Simulation summary

Ru2RhCo2 (R3m), (11-20) surface, 5.2 Å film by r2SCAN → net magnetic moment 1.03 μB per atom
NaLiGa2S4 (I-4, #82) by PBEsol (remark: doubtful: the cell and its end members may not have kept one structure) → energy of mixing from NaGaS2 and LiGaS2 in the I-42d structure 18.45 meV/atom
ordered In0.5Ga0.5N (C2/m, #12) by PBE → shear modulus (Hill average) 57.09 GPa, Young's modulus (Hill average) 154.7 GPa, Poisson's ratio (Hill average) 0.354, longitudinal speed of sound in a polycrystal 5.712 km/s, transverse speed of sound in a polycrystal 2.712 km/s, elastic Debye temperature 404.0 K
wurtzite AlP (P63mc), (11-20) surface, 3.9 Å film by PBEsol → ionization potential 6.01 eV
PbSiGe2 (R3m), neutral Pb-on-Si antisite, 28-atom cell by revPBE → density of states within about 0.4 eV of the Fermi level 0.132 states/eV per atom
Al5NbC6 (C2/m, #12) by PBE → density 4.134 g/cm³, mean distance to the nearest neighbour 2.139 Å, lattice constant a 5.281 Å, lattice constant b 9.164 Å, lattice constant c 5.275 Å, β of the conventional cell 109.3 °
Pb2PF (R-3m) by PET-MAD-S 1.6 (machine-learned potential) → formation energy -0.94 eV per atom
VTiSi2 (Pmmm, #47) by PBE → lattice constant a 3.439 Å, lattice constant b 3.770 Å, lattice constant c 4.260 Å
Ge (P63/mmc, #194), (10-10) surface, film thickness 10.3 Å by PBEsol → mean distance to the nearest neighbour 2.798 Å, distance between the film's outermost nuclei 7.644 Å, shortest distance between two atoms 2.790 Å
TaWMo2P4 (Amm2), neutral Mo vacancy (site 1 of 2), 24-atom cell by r2SCAN → mean outward shift of the defect site's first shell of neighbours -0.039 Å, largest shift of a host atom 0.069 Å
VIr3 (I4/mmm, #139), Au_Ir center (site 2 of 2), 1 in every 24 substituted by r2SCAN → lattice constant a 3.831 Å, lattice constant c 7.610 Å, mean distance from the doped site to its 12 nearest neighbours 2.763 Å, change in volume per atom 0.778 %
CrAsSe4 (P2/m, #10) by rev-vdW-DF2 → density of states within about 0.2 eV of the Fermi level 0.498 states/eV per atom, spin polarisation near the Fermi level 15.69 %, largest spin moment on one atom 2.289 μB
ordered AlP0.5As0.5 (P3m1, #156), (11-20) surface, film thickness 4.0 Å by SevenNet-l3i5 (machine-learned potential) → surface energy 0.63 J/m²
Cs2SnI6 double perovskite, (111) surface, film thickness 20.0 Å by HSE06+D3(BJ) → calculated smallest direct gap 0.934 eV
Ca3LaSn2 (P-3m1) by r2SCAN → volume 30.9 Å³ per atom
B2 KCl (Pm-3m), Se substituting for Cl, 1 in 16 by HSE06 → net spin moment of the cell 1 μB, largest spin moment on one atom 0.508 μB